Zr3Ru3VSi2 (space group P-62m); PW91 (remark: doubtful: it includes the strain energy of another functional's geometry); energy of mixing from ZrRuSi and ZrRuV in the P-62m structure -35.87 meV/atom